First-principles data

Calculations on a neutral Ni antisite on the Al site ($\mathrm{Ni_{Al}}$) (next to 10 Al and 2 Ni) in NiAl$_{3}$ (nickel trialuminide) (Pmmm) (32 atoms/cell) with GGA-PBEsol yield a density of states N(E) averaged over approximately E$_{F}$ ± 0.4 eV of 0.384 states/eV per atom.
Calculations on Nb14VPt (P4/mmm) with r²SCAN+SOC yield a density of states N(E) averaged over approximately E$_{F}$ ± 0.4 eV of 1.053 states/eV per atom.
Calculations on a neutral Al antisite on the Ir site ($\mathrm{Al_{Ir}}$) in Al$_{3}$Ir$_{2}$ (P-3m1) (45 atoms/cell) with HSE yield a density of states N(E) averaged over approximately E$_{F}$ ± 0.4 eV of 0.391 states/eV per atom.
With GGA-PBEsol, we obtain for N substituting for O ($\mathrm{N_{O}}$) (site 7 of 8) in Ru$_{3}$Ca$_{2}$O$_{8}$ (P1) (substituted fraction x = 1/16) (remark: doubtful: the moment doesn't fit the electron count, so bands are partly filled on this k-mesh) a density of states N(E) averaged over approximately E$_{F}$ ± 0.4 eV of 0.474 states/eV per atom, a degree of spin polarisation around E$_{F}$ of -7.73 %, a M$_{tot}$ per cell of 2.65 μ_B and a largest single-site spin moment (m$_{max}$) of 0.792 μ_B.
With r²SCAN+rVV10, we obtain for Li substituting for Zn ($\mathrm{Li_{Zn}}$) in GaZnCo$_{2}$Ir$_{2}$Ti$_{2}$ (P-4m2) (substituted fraction x = 1/4) a density of states N(E) averaged over approximately E$_{F}$ ± 0.4 eV of 0.348 states/eV per atom, a degree of spin polarisation around E$_{F}$ of 44.93 %, a M$_{tot}$ per cell of 3.688 μ_B and a largest single-site spin moment (m$_{max}$) of 1.044 μ_B.
With GGA-PBEsol, we obtain for Al substituting for Pt ($\mathrm{Al_{Pt}}$) in SnPtMg$_{2}$ (P4/mmm) (substituted fraction x = 1/8) a density of states N(E) averaged over approximately E$_{F}$ ± 0.4 eV of 0.359 states/eV per atom.
Calculations on Ni$_{2}$Pt$_{5}$Si (Pbam) with LDA yield a density of states N(E) averaged over approximately E$_{F}$ ± 0.4 eV of 1.205 states/eV per atom, a degree of spin polarisation around E$_{F}$ of -7.03 % and a largest single-site spin moment (m$_{max}$) of 0.159 μ_B.
With r²SCAN, we obtain for C substituting for N (site 4 of 7) in Hf4Zr2TiN7 (R3m) (14.3% C) a density of states N(E) averaged over approximately E$_{F}$ ± 0.4 eV of 0.300 states/eV per atom.
With GGA-PBEsol, we obtain for a neutral W antisite on the Cr site ($\mathrm{W_{Cr}}$) in CrWTa$_{4}$ (P4/mmm) (24 atoms/cell) a density of states N(E) averaged over approximately E$_{F}$ ± 0.4 eV of 0.998 states/eV per atom.
With optB88-vdW, we obtain for GaIr$_{7}$ (Fm-3m) a density of states N(E) averaged over approximately E$_{F}$ ± 0.4 eV of 0.842 states/eV per atom.
Calculations on AlTi$_{2}$N MAX phase with N12 yield a density of states N(E) averaged over approximately E$_{F}$ ± 0.4 eV of 0.471 states/eV per atom.
With MS0, we obtain for a neutral Ga antisite on the Bi site ($\mathrm{Ga_{Bi}}$) in Bi$_{4}$GaCa$_{2}$ (I4/mmm) (28 atoms/cell) a density of states N(E) averaged over approximately E$_{F}$ ± 0.4 eV of 0.439 states/eV per atom.